First-principles data

monoclinic Cs6K4Pd3Pt2C10 (Cm) was studied in DFT-r2SCAN, where its mass density equals 4.34 g/cm³, its formation energy ΔEcp relative to the most competing phases equals 14 meV atom⁻¹ and its energy of cohesion equals 4.38 eV atom⁻¹.